[r2SCAN+rVV10] antipolar Pbca-Hf₀.₅Zr₀.₅O₂ with 9.38% of the host cations replaced by aluminum and 9.38% by phosphorus, stress-free, one quasi-random Hf13Zr13Al3P3O64 cell: mean Al charge state from Bader partitioning, positive for electron loss = 2.59 e, mean Hf charge state from Bader partitioning, positive for electron loss = 2.73 e, mean Zr charge state from Bader partitioning, positive for electron loss = 2.68 e, mean P charge state from Bader partitioning, positive for electron loss = 3.83 e, mean O charge state from Bader partitioning, positive for electron loss = -1.40 e
[r2SCAN+rVV10] bare Mo(110) slab, reaction C6H17N2Si* + H2O → SiMe2(NMe2)2 + OH* at a full inhibitor layer of bis(dimethylamino)dimethylsilane (bound by SiMe2(NMe2)2 → SiC6H17N2* + ½ H2; 2.0 per nm²), 1.54 nm² cell (remark: this method missed its lab check on layers' densities and losses; includes a rearrangement of the surface): barrier height measured from the adsorbed state = 0.65 eV